Calculated properties

When Sr₂HfTiO₆ (P4mm, tetragonal) is calculated with mBJ (remark: doubtful), the average electron effective mass is 0.96 m_0.
When scheelite SrWO₄ (I4₁/a, tetragonal) ((001)-plane biaxial strain: -3%) is calculated with WC, the average electron effective mass is 3.14 m_0.
We ran PBEsol on Sc2InGa3N6 (Pm) (+1.5% biaxial strain in the (010) plane) (remark: doubtful: the gap is so narrow that the bands may be inverted) and found that its average electron effective mass is 0.22 m_0.
We ran PBEsol on Rb₄PtNiH₄ (P4/mmm, tetragonal) (at the lattice parameters of K₄PtNiH₄) (remark: doubtful: the gap is so narrow that the bands may be inverted) and found that its average electron effective mass is 0.27 m_0.
When GeBi₃SbTe₇ (P3m1, trigonal) (+1.2% uniaxial strain parallel to [11-20]) is calculated with rev-vdW-DF2 (remark: doubtful: the gap is so narrow that the bands may be inverted), the average electron effective mass is 0.10 m_0.
We ran LDA on a 2D sheet of BiSbSe₃ and found that its average electron effective mass is 0.11 m_0.
When WMoS₄ (P-6m2, hexagonal) is calculated with PBE+D3(BJ), the average electron effective mass is 0.55 m_0.
When Na2CO3 (C2/m) (+3% biaxial strain in the (001) plane, other dimensions held) is calculated with PBEsol, the average electron effective mass is 0.61 m_0.
We ran PBEsol on HgMgSe2 (P3m1) (remark: doubtful: the gap is so narrow that the bands may be inverted) and found that its average electron effective mass is 0.04 m_0.
When In₄GaAlP₆ (Cm, monoclinic) (+3% uniaxial strain parallel to [100]) is calculated with PBE, the average electron effective mass is 0.06 m_0.
When AlBN₂ (P-3m1, trigonal) (at a pressure of 1.5 GPa) is calculated with PBEsol+D3, the average electron effective mass is 0.70 m_0.
We ran PBE+D3 on Zn₂SeTe (P3m1, trigonal) and found that its average electron effective mass is 0.09 m_0.
We ran LDA on Al₄TeSeS₂ (P3m1, trigonal) (+3% [11-20] uniaxial strain, lateral dimensions fixed) and found that its average electron effective mass is 0.58 m_0.
When In₅AlP₆ (Pm, monoclinic) (+2% equibiaxial strain in (001), other strain components zero) is calculated with PBE, the average electron effective mass is 0.05 m_0.
We ran PBE on Sn₂Ge₃Se₃Te₂ (R3m, rhombohedral) and found that its average electron effective mass is 0.39 m_0.
When Ge3Si3N8 (R3) (-1.5% biaxial strain in the (0001) plane) is calculated with PBE, the average electron effective mass is 0.38 m_0.
We ran PBEsol on K₂Be₂AsP (P-6m2, hexagonal) and found that its average electron effective mass is 0.42 m_0.
We ran PBE on SnGeSi2O8 (Immm) and found that its average electron effective mass is 0.29 m_0.
When ScBiAl₂O₆ (R3, rhombohedral) ((0001)-plane biaxial strain: +1%) is calculated with PBE, the average electron effective mass is 0.64 m_0.
We ran mBJ on Li4SrSe2I2 (P4/mmm) and found that its average electron effective mass is 0.62 m_0.
When In₄TeSe₂S (P3m1, trigonal) is calculated with r2SCAN+D3(BJ), the average electron effective mass is 0.10 m_0.
We ran AM05 on Ba₂SrTi₃O₉ (Cmmm, orthorhombic) (+2.4% [100] uniaxial strain, lateral dimensions fixed) and found that its average electron effective mass is 0.57 m_0.
When collinsite (Ca₂MgH₄P₂O₁₀) ((001)-plane biaxial strain: +2%) is calculated with r2SCAN, the average electron effective mass is 0.47 m_0.
We ran PBE on Sc5InN6 (C2/m) (-1.6% biaxial strain in the (001) plane) (remark: doubtful) and found that its average electron effective mass is 0.37 m_0.
We ran revPBE on Pb₂TiZrO₆ (Amm2, orthorhombic) (remark: doubtful) and found that its average electron effective mass is 0.97 m_0.
We ran r2SCAN on vacancy-ordered double perovskite Cs2PbCl6 (Fm-3m) and found that its average electron effective mass is 0.54 m_0.
We ran LDA on InGaAl₂O₆ (R3, rhombohedral) (+1.6% equibiaxial strain in (0001), other strain components zero) and found that its average electron effective mass is 0.26 m_0.
When CuReO₄ (Fd-3m, cubic) is calculated with PBEsol+U (remark: doubtful), the average electron effective mass is 3.27 m_0.
We ran rev-vdW-DF2 on Hf₃ZrSe₈ (P-1, triclinic) and found that its average electron effective mass is 0.45 m_0.
We ran AM05 on Zr₃Ge₂SiN₈ (Pm, monoclinic) (remark: doubtful) and found that its average electron effective mass is 0.52 m_0.
When hexagonal BN (-1.6% uniaxial strain parallel to [1-100]) is calculated with rev-vdW-DF2, the average electron effective mass is 0.52 m_0.
We ran PBEsol on 3R-InCuO₂ (at a pressure of 1.5 GPa) and found that its average electron effective mass is 0.49 m_0.